First-principles data

Within transition-state theory on r2SCAN-D4//PBE0-D3(BJ), the gas-phase reaction Zn(NEtMe)2 → Zn(NHMe)(NEtMe) + C2H4 (remark: not checked against measurements) is found to have a log10[k∞(200 °C)/s⁻¹] of -14.6, a log10[k∞(300 °C)/s⁻¹] of -9.7 and a log10[k∞(400 °C)/s⁻¹] of -6.2.
nitrogen substituting for oxygen in amorphous gallium zinc oxide with Ga:Zn = 1:5 (O site with d(O–Ga) = 1.80 Å and d(O–Zn) = 1.89, 1.98 Å in the defect-free cell) was studied in HISS (remark: a learned potential made the glass; not checked against measurements, and a related check on crystals missed; one site in one model), where its reaction energy for filling the oxygen vacancy with ½N$_{2}$ (charge state 0 → -1, Fermi level at the CBM, negative if favorable) equals 0.25 eV and its reaction energy for filling the oxygen vacancy with ½N$_{2}$ (charge state +2 → -1, Fermi level at the CBM, negative if favorable) equals -1.23 eV.
A surface O atom (bonded to 2 Al, and to Si of the adsorbate; accepting an H bond from O; 0.1 Å above the adsorbate-free surface's top heavy atom) beside the adsorbed product of the step O-H* + Si(OEt)4 → O-Si(OEt)3* + EtOH on (0001)-oriented α-Al$_{2}$O$_{3}$ with its surface hydroxylated to 15.3 bridging OH per nm² (at a coverage of 0.73/nm²) was studied in PBEsol ΔSCF on r2SCAN+rVV10 geometries (remark: its lab check passed, but had no case like this; the product may have lower forms), where its O 1s core-level binding energy (CLBE, from the surface's pre-adsorption vacuum level, aligned to one measured peak) equals 535.49 eV and its O 1s binding energy shift relative to the substrate peak equals 1.15 eV.
Within r2SCAN+rVV10, the band of the Ge-Cl stretch of Cl bonded to Ge (one mode per cell) at the reacting site before the step Cl* + H* → HCl(g) (with one atom from each of two neighbouring top atoms that aren't dimerised (GeH-Cl and GeH-H); each site atom also has an outer H) on Si(001)-(2×1) surface terminated with hydrogen except at the reaction site (2.4 nm² surface cell) (remark: not checked against measurements; this method's intensities are noisy on Si and Ge, and weak ones by twofold or more) is found to have a per-cell infrared absorption intensity for light polarized normal to the surface of 18 km/mol.